Computed values

We ran HSE06 on an O vacancy holding one H in amorphous In-Sn oxide (In:Sn = 1:1) (mean over sites, Fermi level at the conduction band minimum, against ½O2 and ½H2) (remark: a learned potential made the glass; not checked against measurements; some of its traps are shallow in r2SCAN, and may ionise in a larger cell; at some sites another trap is over 1 eV lower) and found that its ΔE_f (charge -1) is 4.53 eV.